Computed values

Crystal; Space group; Case; Theory; Remark; Result
alpha-Al2O3; -; H interstitial complexed with F on the O site, total magnetic moment 0 μB for q = +2 and 1 μB for q = +1, metastable configuration at q = +2; r2SCAN; "one charge is never the lowest (negative U); the pair isn't bound at some charges; one vibration describes it poorly; from an extrapolated curve; such values missed their lab check"; Huang-Rhys parameter for charge state +1, from the relaxed geometry of charge state +2 60
β-Ga2O3; C2/m; O interstitial, total magnetic moment 0 μB for q = 0 and 1 μB for q = -1, metastable configuration at q = 0; HSE06; "one charge is never the lowest (negative U); one vibration describes it poorly; such values missed their lab check"; "Huang-Rhys parameter for charge state 0, from the relaxed geometry of charge state -1 79; effective phonon energy at charge 0, 0/-1 configuration coordinate 33 meV; effective phonon energy at charge -1, 0/-1 configuration coordinate 34 meV"
alpha-quartz SiO2; P3221; Sn on the Si site complexed with S on the O site, total magnetic moment 0 μB for q = +2 and 1 μB for q = +1, metastable configuration at q = +2; HSE06; "it has rearranged away from the named sites; one charge is never the lowest (negative U); one vibration describes it poorly; from an extrapolated curve; such values missed their lab check"; Huang-Rhys parameter for charge state +2, from the relaxed geometry of charge state +1 70
GaAs; -; H interstitial complexed with a vacancy on the As sublattice, net spin moment: 1 μB for charge +1, 0 μB for charge 0; HISS; "one charge is never the lowest (negative U); one vibration describes it poorly; from an extrapolated curve; such values missed their lab check"; Huang-Rhys parameter for charge state +1, from the relaxed geometry of charge state 0 83
hexagonal La2O3; P-3m1; Cu on the La site, net spin moment: 1 μB for charge -1, 0 μB for charge -2; HISS; "it has rearranged away from the named sites; one vibration describes it poorly; such values missed their lab check"; "Huang-Rhys parameter for charge state -1, from the relaxed geometry of charge state -2 59; effective phonon energy at charge -1, -1/-2 configuration coordinate 26 meV; Huang-Rhys parameter for charge state -2, from the relaxed geometry of charge state -1 89; effective phonon energy at charge -2, -1/-2 configuration coordinate 23 meV; emission bandwidth at 0 K for electron capture by a center of charge -1 0.50 eV"
wurtzite AlN; P63mc; P on N's site, net spin 0 μB at charge +2 and 1 μB at charge +1, in a metastable form at charge +2; HSE06; "a lower electronic state was found; one vibration describes it poorly; such values missed their lab check"; "Huang-Rhys parameter for charge state +2, from the relaxed geometry of charge state +1 21; effective phonon energy at charge +2, +2/+1 configuration coordinate 46 meV; Huang-Rhys parameter for charge state +1, from the relaxed geometry of charge state +2 56; effective phonon energy at charge +1, +2/+1 configuration coordinate 54 meV; emission bandwidth at 0 K for electron capture by a center of charge +2 0.54 eV"
HfO2; Pca21; In on Hf's site, net spin 1 μB at charge -2 and 0 μB at charge -3; r2SCAN; "one charge is never the lowest (negative U); the same atoms are lower as another defect; one vibration describes it poorly; such values missed their lab check"; "Huang-Rhys parameter for charge state -2, from the relaxed geometry of charge state -3 74; effective phonon energy at charge -2, -2/-3 configuration coordinate 16 meV; effective phonon energy at charge -3, -2/-3 configuration coordinate 23 meV; 0 K emission peak width (FWHM) for capture of a VBM hole by the -3 charge state 0.50 eV"